Calculated properties

Calculations on Sr3Ga4O9 (P-1, triclinic) with HSE06+D3 yield a total magnetic moment per atom of 0.0 μB per atom.
Calculations on Be31CoO32 (Fmm2) with DFT-r2SCAN (remark: the magnetic order is undecided) yield a total magnetic moment per atom of 0.0 μB per atom.
With r2SCAN+rVV10, we obtain for Ga15IrSe40 (P1, triclinic) a total magnetic moment per atom of 0.0 μB per atom.
Calculations on Ca3SbBO3 (P6_3/mmc, hexagonal) with DFT-r2SCAN yield a total magnetic moment per atom of 0.0 μB per atom.